First-principles data

| formula | symmetry | case | functional | remark | result |
|---|---|---|---|---|---|
| I2 stacking fault on (0001) in a random wurtzite Ga0.25Al0.75N alloy | - | unsegregated | PBEsol on r2SCAN geometries | the same calculation in r2SCAN missed its lab check | excess energy of the fault per unit area 126 mJ/m² |
| SiON wet-etch step in which HF and H3O⁺ jointly cleave the Si-N bond of the model cluster Si(OSiH3)(NH2)2-NHSiH3 in water | - | 3 additional explicit water molecules, 1 M preassociated etchant, associative pathway | ωB97M-V/SMD//B3LYP-D4 | this method missed its lab check | Gibbs free energy of the fourth intermediate (adduct) relative to the separated reactants at 25 °C -76.6 kJ/mol; Gibbs free energy of the fifth transition state (2 H transfers) relative to the separated reactants at 25 °C -74.2 kJ/mol; ΔG of the fifth intermediate (adduct) vs. separated reactants at 25 °C -131.9 kJ/mol; TS6 Gibbs energy vs. free reactants (Si-N bond rupture, 25 °C) -111.4 kJ/mol; Gibbs free energy change from the separated reactants to the product complex at 25 °C -132.6 kJ/mol |
| interstitial H in amorphous InGaZnO4 | - | charge -1, with H bonded to In at 1.80 Å, Zn at 1.94 Å, and 2.78 Å from the nearest O | r2SCAN | a learned potential made the glass; this method's wavenumbers just missed their lab check | maximum harmonic vibrational wavenumber of H 1493 cm⁻¹; Bader charge on H -0.41 e |
| a (001) superlattice of anatase TiO2 and SiO2 | - | 1 and 1 cation planes in turn, stress-free, space group I-4m2, the ideal anatase cell's axes a ≤ b | LDA | not checked against measurements | lattice constant a 3.568 Å; b lattice parameter 3.568 Å; c 9.267 Å; V/f.u. 29.49 Å3 |
| hydroxylated bixbyite Y2O3(111), with 3.1 bridging OH per nm², after replacing 3.1 OH per nm² by Cl | - | 1.94 nm² cell | rev-vdW-DF2//r2SCAN+rVV10 | - | modification-induced vacuum level shift, measured against the potential deep inside the slab 1.70 eV |
| dissociation of adsorbed CHC into adsorbed C2 and H on the Co/Si-terminated CoSi2(110) surface | - | - | rev-vdW-DF2 | this method missed its lab check | activation energy (E_a) relative to the adsorbed reactant state 1.29 eV |
| hcp Co | P63/mmc | Ti migration by the vacancy mechanism, path: the lowest for long-range travel, on Co's site, paired with a vacancy of Co | RPBE | a rival form or path lies close; this method missed its lab check | lowest principal value of the migration dipole tensor, P_saddle − ⟨P_ground⟩ with the ground state averaged over its orientations (positive when it dilates the lattice) -1.9 eV; middle principal value of the elastic dipole difference between the transition state and the orientational average of the ground state, positive for expansion 3.9 eV; largest eigenvalue of ΔP_ij = P_ij(saddle) − ⟨P_ij(ground state)⟩ averaged over orientations (positive for lattice expansion) 6.3 eV |
| Si-H cleavage reaction between the F⁻ anion and silicon in aqueous media (cluster model: Si(SiH3)3-H) | - | reactants plus 3 explicit H2O, etchant conc. 1 M, direct non-adduct route | PBE0-D3(BJ)/SMD//B3LYP-D4 | this method missed its lab check | ΔG_RC relative to isolated reactants (T = 25 °C) 38.4 kJ/mol; transition-state Gibbs energy with respect to the separated reactants at 25 °C (Si-F bond forming, Si-H bond breaking, hydrogen transfer) 132.6 kJ/mol; Gibbs free energy change from the separated reactants to the product complex at 25 °C 23.7 kJ/mol |
| amorphous multicomponent oxide with In, Ga and Zn cations in a mole ratio of 4:2:3 | - | In atom (bonded to 5 O; 3.65 Å from the defect) at an O vacancy (charge 0; the missing O was bonded to 2 In, 1 Ga and 1 Zn; nearest metals In at 1.7 Å, Zn at 1.9 Å, In at 2.5 Å, Ga at 2.6 Å and Zn at 3.5 Å) | r2SCAN | such values missed their lab check, which had only other elements; a learned potential made the glass; it may ionize in a larger cell | QCC C_Q for In-115 -211 MHz; electric field gradient asymmetry parameter 0.63 |
| cassiterite (tin dioxide) | - | substitutional zinc on the tin site (ZnSn), direction-averaged, q = -2, n_def = 1e20 cm⁻³, carrier-phonon scattering not included | r2SCAN + T-matrix and Boltzmann transport | this method missed its lab check on dopants that give free carriers; the defect's scattering is probably a little low; the change in the bonds probably reaches beyond the atoms calculated | κ_L (300 K, defect IFC perturbation only) 34.3 W/(m·K) |
| the reaction NH3* + I* → NH2* + HI* on Ru(0001) | - | - | RPBE//rev-vdW-DF2 | not checked against measurements | energy change of the surface reaction, each species adsorbed on its own 2.23 eV |
| amorphous TiO2 film surface with an areal OH density of 4.1/nm² | - | reaction O-H* + MoCp2H2 → O-MoH2(C5H5)* + CpH (MoCp2H2 = bis(cyclopentadienyl)dihydridomolybdenum), in-plane cell area 1.46 nm² | optB88-vdW//r2SCAN+rVV10 | not checked against measurements; one patch of a glass that a learned potential made | ΔE, separated reactants → adsorbed products -0.23 eV; reaction energy from the separated reactants to the separated products 0.31 eV; reaction energy from the separated reactants to the separated products, with the surface annealed 0.13 eV; by-product desorption energy 0.54 eV |
| silicon | - | complex formed by substitutional gold and hydrogen in an interstitial position (Au_Si–H_i), total spin moment of 1 μB in the +1 charge state and 2 μB in the 0 charge state | HISS | the spin is unsure; such barriers missed their lab check, and real ones can be far lower | nonradiative electron capture barrier in the Marcus approximation, charge state +1 before capture 2.36 eV; Marcus barrier for hole capture in charge state 0 0.08 eV |
| SrGeO3 in its perovskite form | - | fully relaxed, space group I4/mcm, pseudocubic a ≤ b ≤ c, single-domain response at constant strain, 0 K | LDA | its symmetry isn't settled; the gap is narrow, which makes responses unsure | average static dielectric constant 20.0; zero-frequency relative permittivity along a 19.8; static relative permittivity along the b axis 19.8; c-axis static dielectric constant 20.5 |
| AlN(0001) with 3/4 ML NH2 and 1/4 ML NH3 on the top-layer Al atoms | - | reaction N-H* + Ru(EtCp)2 → N-Ru(EtCp)* + EtCpH (Ru(EtCp)2 = bis(ethylcyclopentadienyl)ruthenium), 1.00 nm² surface unit cell, gas-phase pressure of 10 Pa | transition-state theory on HSE06-D3(BJ)//r2SCAN+rVV10 | r2SCAN+rVV10 missed its lab check on sticking probabilities; a lower path may exist; crowded by its periodic images; the polar slab has an unscreened field | log10 of the net rate per site in s⁻¹ at 150 °C, ignoring competing reactions -33.9; log10 of the net rate per site in s⁻¹ at 250 °C, ignoring competing reactions -27.6; log10 of the net rate per site in s⁻¹ at 350 °C, ignoring competing reactions -23.2; log10 of the net rate per site in s⁻¹ at 450 °C, ignoring competing reactions -20.0 |
| the Σ3 (22-1)/(001)[1-10] asymmetric tilt grain boundary in bcc Ta | - | - | RPBE | not checked against measurements | work of separation, W_sep 3.98 J/m² |
| solution-phase reaction HOCl + Si(OH)(SiH3)3 → HCl + Si(OH)(SiH3)2(OSiH3) (solvent: water) | - | 1 molar in pure water, molecules treated as undissociated, explicit solvent omitted | DLPNO-CCSD(T)/CBS//B3LYP-D4 plus ωB97M-V/SMD solvation | checked against only a few measurements | ΔG_rxn at 25 °C -435.2 kJ/mol |
| non-crystalline In-Al-Zn oxide with In, Al and Zn in a 1:1:1 molar ratio | - | - | TASK | a learned potential made the glass; not checked against measurements | mean m_n* 0.383 m_0 |
| the aqueous cleavage of the Si-N bond of SiF2-NH in the ring SiF2NH(SiH2NH)2 (a cluster model of silicon nitride) by HF with H3O⁺ | - | 3 further explicit waters, etchant at 1 mol/L, its parts already together, associative path | LC-ωPBE-D3(BJ)/SMD//B3LYP-D4 | this method missed its lab check; the change with temperature is unreliable; rough, as its top isn't a saddle; ωB97M-V's Si-N barriers are far below those from measured etch rates | log10(k_Eyring/s⁻¹) per bond at 80 °C with 1 mol/L pre-associated etchant 7.2 |
| NH2/NH-terminated β-Si3N4(0001) (6.0 NH2 nm⁻², 6.0 NH nm⁻²) | - | reaction N-H* + MoCl5 → N-MoCl4* + HCl (first ligand exchange), in-plane supercell area 1.50 nm² | RPBE//r2SCAN+rVV10 | not checked against measurements; other bonds change too | reaction energy from separated reactants to separated products -0.77 eV |
| SrF2(111) | - | reaction Sr* + 2 F* + SiH4(g) → Sr vacancy + SrHF(g) + SiH3F(g) at a top Sr atom (originally bonded to 7 F), 1.29 nm² cell | rev-vdW-DF2//r2SCAN+rVV10 | r2SCAN+rVV10 missed its lab check on which materials etch | energy change of the overall reaction per etched atom 7.33 eV |
| elementary step SiBr4* → SiBr3* + Br* on the Si-terminated (210) surface of HfSi (cell with b < c < a) | - | - | harmonic transition-state theory on RPBE//rev-vdW-DF2 | - | common logarithm of the rate constant of the back reaction in s⁻¹ per site, at 300 °C and unit coverages -8.3; log10 of the reaction probability per gas-surface collision at 300 °C -7.0 |
| silicon carbide | P6_3mc, #186 | vanadium substituting for silicon at a (0001) quadruple Shockley-type stacking fault, (4,4) in Zhdanov notation,, 4H polytype, Zhdanov notation read towards the Si face, charge state +1, referenced to its bulk cubic site on the lower-energy side of the polar fault | HSE06 on r2SCAN geometries (VASP) | not checked against measurements; uncertain by about 0.01 eV from the potential step across the fault | relative defect energy ΔE at a hexagonal (h) site 0.9 Å from the fault mid-plane towards the anion-polar face 0.109 eV; E_seg (cubic stacking, 1.6 Å from the fault midplane toward the cation face) 0.129 eV; site energy at 3.5 Å from the fault center toward the anion face (cubic stacking) 0.072 eV |
| molybdenum | Im-3m, #229 | free-standing (110) nanofilm (thickness 1.78 nm), 8 monolayers, 300 K, transport along [001] | RPBE on rescaled r2SCAN geometries | not checked against measurements | ballistic conductance normalised to width 31.2 G₀/nm; ballistic electrical conductance divided by cross-section area 1.35 ×10¹⁵ S/m²; ratio of ballistic conductance per cross-sectional area to that of the bulk 1.08; σ/σ_bulk in the constant relaxation time approximation with τ = τ_bulk 0.933 |
| Si(CH2Cl)(OH)2–OSiH3 in an aqueous environment | - | prior to attack on the bond marked by the dash | ωB97M-V/SMD//B3LYP-D4 | - | WBI of the Si–O bond to the leaving group 0.73; net atomic charge of the silicon centre from intrinsic atomic orbitals 1.87 e; IAO partial charge of the leaving oxygen atom -1.02 e; HOMO level -10.372 eV; lowest virtual orbital energy ε_L (possibly a diffuse state) 0.676 eV |
| the reaction Ir(C2H4)2Cp(g) + 23/2 H2(g) → Ir(s) + 9 CH4(g) | - | - | r2SCAN+rVV10//rev-vdW-DF2 | this method missed its lab check, putting depositions too far uphill | reaction energy without zero-point or thermal corrections -11.94 eV; Gibbs free energy change at 200 °C for gaseous reactants and products each at 1 bar -8.66 eV; Gibbs free energy change at 300 °C for gaseous reactants and products each at 1 bar -8.33 eV; Gibbs free energy change at 400 °C for gaseous reactants and products each at 1 bar -7.97 eV |
| dissociative attachment process e + GaCl3(C2H4) → Cl⁻ + GaCl2(C2H4) in the gas phase | - | - | ωB97M-V//ωB97X-D3(BJ) | not checked against measurements | thermochemical reaction threshold ΔE(0 K) 0.57 eV |
| titanium monosilicide | Pnma, #62 | substitutional aluminum on the titanium site (AlTi) | PBEsol + defect scattering theory | not checked against measurements; only the initial slope, as a whole at.% may add far less | isotropic average of the dilute-limit defect resistivity per at.% 47.6 μΩ cm per at.% |
| gas-phase reaction ZnMe(CH2SiMe3) → ZnMe + CH2SiMe3 | - | - | a collision-limit estimate on ωB97M(2)//PBE0-D3(BJ) | not checked against measurements | upper bound on log10(k∞/s⁻¹) at 200 °C -16.5; upper bound on log10(k∞/s⁻¹) at 300 °C -10.3; upper bound on log10(k∞/s⁻¹) at 400 °C -5.9 |
| gaseous HfI | - | name: hafnium monoiodide | ωB97M-V without VV10//ωB97X-D3(BJ) | - | electric dipole moment 1.82 D |
| MoSi2 | I4/mmm | free-standing 0.78 nm thick (001) film, 6 atomic layers, both faces Si-terminated and cut 1.29 Å above the next Mo layer, 300 K, current along [010] | PBEsol on rescaled r2SCAN geometries | not checked against measurements; very sensitive to the Fermi level | ballistic conductance normalised to width 4.19 G₀/nm; ballistic electrical conductance divided by cross-section area 0.416 ×10¹⁵ S/m²; ratio of ballistic conductance per cross-sectional area to that of the bulk 3.53; σ/σ_bulk in the constant relaxation time approximation with τ = τ_bulk 2.62 |
| H migration toward the Co/Si-terminated (100) face of CoSi from just beneath it | - | 1.3 at./nm² of H, subsurface-to-surface migration between the most stable sites, starting depth up to 2.15 Å, not corrected for tunneling | RPBE + harmonic transition-state theory on rescaled rev-vdW-DF2 geometries and vibrations | not checked against measurements | log10 k (k in s⁻¹) at 200 °C 11.7; log10 k (k in s⁻¹) at 300 °C 12.0; log10 k (k in s⁻¹) at 400 °C 12.2 |